Calculations on MgGeO3 (I4/mcm, #140) (at 5 gigapascals) with DFT (LDA) (remark: doubtful) yield a directional harmonic mean hole mass ⟨1/mh*⟩⁻¹ of 2.101 m_e.